First-principles data

- cubic Ti6AlSnC2 (#225): DFT (r2SCAN) density of states N(E) averaged over approximately E_F ± 0.4 eV 0.849 states/eV per atom, G_Hill 76.23 GPa, Young's modulus (Voigt–Reuss–Hill average) 197.6 GPa, Ti3AlC–Ti3SnC mixing energy (Pm-3m endmembers as reference) -5.441 meV atom⁻¹, VRH Poisson's ratio 0.296, longitudinal sound speed in the polycrystalline material 7.160 km s⁻¹
- A15 Nb3Ge, Li_Ge, 12.5% Li: hybrid DFT (HSE06) (remark: doubtful: the average over energy may be far from the value at the Fermi level itself, and can even change the other way) density of states N(E) averaged over approximately E_F ± 0.4 eV 0.829 states/eV per atom
- cubic PuPt5 (#216), Ni_Pt (6-fold site), 1 in 20: MACE-MPA-0 (machine-learned potential) (remark: not the ground state) substitutional energy -0.08 eV
- tetragonal Ta2VO6 (#136), F_O (site 2 of 2), 1 in 24: hybrid DFT (HSE06) (remark: not the ground state) calculated largest energy gap near the Fermi level 0.921 eV, calculated E_LUMO − E_HOMO 0.921 eV, net μ_spin per cell 11 μB, largest atomic spin magnetic moment 2.351 μB